Calculated properties

Ni1 Si1 Ta1 (R-3m, No. 166), substitutional aluminum on the silicon site, 1 in every 8 substituted
functional: DFT-r2SCAN
DOS within ~0.4 eV of EF: 0.527 states/eV per atom